{"formula": "monoclinic Br₆PbRb₂Sn", "sg": "P2₁/c", "xc": "r2SCAN+rVV10", "minimum Sn–Br interatomic distance [Å]": 2.93, "minimum Pb–Br interatomic distance [Å]": 2.99, "minimum Rb–Br interatomic distance [Å]": 3.41}